Mg4TaNbN6 in Cm, at 10 GPa / DD-RSH-CAM / calculated bandgap energy 3.26 eV
Hf5Ga2C3 in R-3m, No. 166 / optB88-vdW / calculated bandgap energy 0.00 eV
titanium(IV) sulfide (TiS2) in P2_1/c, No. 14 / mBJ / calculated bandgap energy 0.67 eV; vs observed: TiS2 (P-3m1): band gap = 0.2 eV (approximate, degenerate semiconductor)
CdO in Fm-3m / HSE06+D3(BJ) / calculated bandgap energy 0.98 eV; vs observed: band gap = 0.84 eV (rocksalt, 300 K, indirect)
Pb4Te2Br3Cl in Cm, No. 8 / hybrid DFT (HSE06) / calculated bandgap energy 2.28 eV
Ti5VC3 in P31m, No. 157 / DFT (PBEsol) / calculated bandgap energy 0.00 eV
Ag5H4F in R-3m, No. 166, at the lattice parameters of Na5H4F / hybrid DFT (HSE06) / calculated bandgap energy 1.47 eV
B4P2AsSb in Amm2, No. 38 / DFT (PBEsol) / calculated bandgap energy 0.51 eV
ZrMoSe3Te in P3m1, No. 156, -1% (0001) biaxial strain / OFR2 / calculated bandgap energy 0.00 eV
AlGeSb in P-3m1, No. 164 / hybrid DFT (HSE06) / calculated bandgap energy 0.00 eV
Ag2CdSnS2Se2 in C2 / HISS / calculated bandgap energy 1.54 eV
bromine pentafluoride (BrF5) in Cmc2_1, No. 36, under an applied pressure of 3 GPa / HISS / calculated bandgap energy 5.72 eV
BeZn2S3 in Imm2, No. 44 / hybrid DFT (HSE06) / calculated bandgap energy 4.10 eV
Ba4SbI5 in C2/m, No. 12 / PBEsol0+SOC / calculated bandgap energy 2.48 eV
TiNbRu2 in P4/mmm, No. 123, under +3.6% shear between [100] and [001] / hybrid DFT (HSE06) / calculated bandgap energy 0.00 eV
Sr2Cu2Al in Immm / HSE12s / calculated bandgap energy 0.00 eV
CsCl-type nickel monoaluminide / HSEsol / calculated bandgap energy 0.00 eV; vs observed: band gap = 0 eV (CsCl structure, metallic, no gap)
MoSnS2Se2 in P-6m2, No. 187 / HSE06+D3(BJ) / calculated bandgap energy 0.00 eV
CsRb2At3 in P-3m1, No. 164, +1% (0001) biaxial strain / DFT (PBEsol) / calculated bandgap energy 2.95 eV
B4PAsSb2 in Amm2, No. 38, (010) biaxial strain, ε_∥ = +1.5%, ε_⊥ = 0 / B3LYP / calculated bandgap energy 1.97 eV
CaZrSiGeO7 in P1, No. 1 / r2SCAN+D3(BJ)-ATM / calculated bandgap energy 5.29 eV
ZrW3B4 in Pmm2, No. 25 / HISS / calculated bandgap energy 0.00 eV
Co4ZrTaSi4 in Cmmm, +0.8% biaxial strain in the (001) plane / DFT (r2SCAN) / calculated bandgap energy 0.00 eV
TiMo2Ru3 in P4/mmm, No. 123 / MS-PBEl / calculated bandgap energy 0.00 eV